Task: estimate the HISS result for the SrO₂ (0 1 0) surface (space group C2/c, No. 15) (7.6 Å thick film).
Answer: electron affinity 1.01 eV

Task: estimate the LDA result for a neutral Se vacancy (site 3 of 3) in Pb3Se2Te (space group P2/m) (24-atom cell, from the pure elements) (remark: doubtful: it includes the strain energy of another functional's geometry).
Answer: formation energy 2.44 eV

Q: What does r²SCAN+rVV10 give for the Ag_Co defect in cubic Laves phase TiCo₂ (1 of 16 replaced)?
A: The density of states within about 0.4 eV of the Fermi level is 1.318 states/eV per atom.

Task: estimate the HSE06 result for the neutral Va_Se defect (site 1 of 2) in Sc₄GeSe₃ (space group I4/mmm, No. 139) (supercell of 32 atoms).
Answer: density of states within about 0.4 eV of the Fermi level 0.334 states/eV per atom

Q: What does SevenNet-0 (machine-learned potential) give for MgBeHg8S4Se6 (space group C2)?
A: The formation energy is -0.32 eV per atom.

Task: estimate the r²SCAN result for Ca₂PtAu (space group P4/mmm, No. 123).
Answer: lattice constant a 3.541 Å and lattice constant c 7.059 Å

Task: estimate the HSE06 result for the Bi_As defect in Li₄SrAs₂ (space group R3̄m, No. 166) (1 of 14 replaced) (remark: doubtful: it includes the strain energy of another functional's geometry).
Answer: substitution energy 0.96 eV

Q: What does LDA give for the (010) surface of CsRb4F5 (space group C2/m) (8.0 Å film)?
A: The electron affinity is 0.55 eV.

Task: estimate the WC result for the Co_Li defect (site 3 of 3) in β-Li₃TaO₄ (space group C2/c, No. 15) (1 of 12 replaced).
Answer: calculated gap between filled and empty levels 1.405 eV

Task: estimate the r²SCAN result for the Ta_Cu defect in Sr₂CuO₃ (space group Immm, No. 71) (1 of 5 replaced).
Answer: density of states within about 0.4 eV of the Fermi level 0.158 states/eV per atom

Q: What does PBEsol give for the InAl₅ (1 1 0) surface (space group P4/mmm, No. 123) (8.3 Å thick film)?
A: The work function is 4.27 eV.

Task: estimate the PBEsol result for the Ca₃Ir₂B (1 0 0) surface (space group C2/c, No. 15) (4.5 Å thick film).
Answer: work function 3.22 eV

Task: estimate the r²SCAN result for the Ca_La defect in orthorhombic LaInO₃ (1 of 8 replaced).
Answer: lattice constant a 5.926 Å, lattice constant b 8.230 Å, lattice constant c 5.725 Å, mean distance from the doped site to its 8 nearest neighbours 2.663 Å and change in volume per atom -0.828 %

Q: What does PBEsol give for the As_Bi defect in BiNiF₆ (space group R3̄, No. 148) (1 of 4 replaced) (remark: doubtful)?
A: The net spin moment of the cell is 5.705 μB.

Q: What does vdW-DF-C09 give for the Zr₄ZnIn (1 1 0) surface (space group C2/m, No. 12) (14.5 Å thick film)?
A: The calculated band gap is 0.00 eV.

Q: What does HSE06 give for Nb₂IrPdSi₂ (space group Pmc2₁, No. 26)?
A: The density of states within about 0.4 eV of the Fermi level is 0.368 states/eV per atom.

Task: estimate the r²SCAN result for La₃GaC (space group C2/m, No. 12).
Answer: lattice constant a 15.67 Å, lattice constant b 3.809 Å, lattice constant c 8.908 Å, density 6.238 g/cm³, mean distance to the nearest neighbour 2.652 Å and β of the conventional cell 93.61 °

Q: What does HISS give for the MgCN₂ (1 1 0) surface (space group I4̄2d, No. 122) (15.8 Å thick film) (remark: doubtful: the cells may differ in a second way, such as a distortion that only some of them made, so their differences needn't come from the stated change)?
A: The calculated band gap is 5.96 eV.

Q: What does PBEsol give for the Lu₂Zr₂O₇ (1 1 0) surface (space group C2/m, No. 12) (5.4 Å thick film)?
A: The electron affinity is 3.21 eV.

Q: What does vdW-DF3-opt2 give for the neutral Va_Sr defect in SrRuP (space group P4/nmm, No. 129) (vs. pure elements, 24 atoms/cell) (remark: doubtful: it includes the strain energy of another functional's geometry)?
A: The formation energy is 2.44 eV.

Q: What does HSE12 give for the Bi₂S₃ (0001) surface (space group R3̄c, No. 167) (12.4 Å thick film)?
A: The ionization energy is 5.34 eV.

Task: estimate the mBEEF result for S substituting for As (next to 1 Al and 3 Ga) in Ga2AlN2As (space group P3m1) (12.5% S).
Answer: density of states within about 0.4 eV of the Fermi level 0.098 states/eV per atom

Task: estimate the SevenNet-0 (machine-learned potential) result for Mg₆Zn₂SeS₅Te₂ (space group Fmm2, No. 42).
Answer: transverse speed of sound in a polycrystal 2.282 km/s and elastic Debye temperature 260.2 K

Q: What does r²SCAN give for the neutral Hᵢ defect in Pb₂Bi₂S₃Po₂ (space group P3̄m1, No. 164) (vs. pure elements, 36 atoms/cell) (remark: doubtful: it includes the strain energy of another functional's geometry)?
A: The formation energy is 2.05 eV.

Q: What does HISS give for Zr2Sn3S7Se3 (space group Cm)?
A: The electron effective mass is 0.78 electron masses.

Task: estimate the r²SCAN result for the neutral Ni_Sb defect in CoNi₂InSb (space group P6̄m2, No. 187) (supercell of 30 atoms).
Answer: mean outward shift of the defect site's first shell of neighbours -0.065 Å and largest shift of a host atom 0.141 Å

Q: What does PBEsol give for the PuMn₂Si₂ (1 0 0) surface (space group I4/mmm, No. 139) (5.7 Å thick film) (remark: doubtful)?
A: The magnetic moment is 1.23 μB per atom.

Q: What does PBEsol give for the neutral Va_K defect in K₂NaI₃ (space group Immm, No. 71) (vs. pure elements, 30 atoms/cell)?
A: The formation energy is 4.15 eV.

Q: What does HSE06 give for Mo₃MnAl₂C₂ (space group P3m1, No. 156)?
A: The calculated band gap is 0.00 eV.

Q: What does r²SCAN give for Ti₆GaC (space group R3̄, No. 148)?
A: The lattice constant a is 7.806 Å and the lattice constant c is 7.068 Å.

Task: estimate the r²SCAN result for the UBi₂O₆ (112̄0) surface (space group P3̄m1, No. 164) (5.8 Å thick film).
Answer: surface energy 0.57 J/m²

Task: estimate the PET-OMAD-S (machine-learned potential) result for IrRh₄ (space group R3̄m, No. 166).
Answer: elastic constant C44 178.4 GPa, Poisson's ratio (Hill average) 0.230, longitudinal speed of sound in a polycrystal 6.135 km/s, transverse speed of sound in a polycrystal 3.634 km/s and elastic Debye temperature 502.0 K